Computed values

When the reaction O(surface) + F2(g) → 2 F(surface) + 1/2 O2(g) on bare tetragonal SrTiO$_{3}$(001), SrO-ended, after 5.0 O per nm² were each replaced by 2 F (1.21 nm² supercell) is calculated with r2SCAN+rVV10 (remark: not checked against measurements; a rebuilt layer, which a real surface needn't reach), the avg. reaction energy, zero to current coverage is -5.81 eV.

We ran rev-vdW-DF2//r2SCAN+rVV10 on the reaction 1/2 S2(g) → S(surface) on rearranged form of bare C54-TiSi$_{2}$(001), after adsorbing 3.8 S per nm² (1.57 nm² supercell) (remark: not checked against measurements; a rebuilt layer, which a real surface needn't reach) and found that its avg. reaction energy, zero to current coverage is -2.75 eV and its incremental reaction energy, averaged from 0.6 per nm² up to this coverage is -2.73 eV.